Calculated properties

compound & space group & method & mean distance from the Rb site to its 20 nearest neighbours [Å] \\
\hline
RbCu3S2 & C2/m & HSE06 & 3.732 \\